cobalt fluoride CoF<sub>3</sub> in Immm, No. 71 by r²SCAN+U => magnetic moment 0.00 μ_B/atom
intermetallic MnFe<sub>2</sub>Co in F-43m, No. 216 by DFT (r2SCAN) => E<sub>form</sub> 0.01 eV per atom